DFT results

* wurtzite AlN (space group P63mc), (Zr_Al–Ca_Al) defect complex, charge -1, spin 1/2, about Cs symmetry, nucleus: N with 4 Al at 1.92 to 1.95 Å and 1 Zr at 2.73 Å, 2.73 Å from the atom with the most spin: PBEsol on HSE06 geometries e²Qq/h (¹⁴N) 0.59 MHz, spin density integrated over the atom's Voronoi cell 0.030 electrons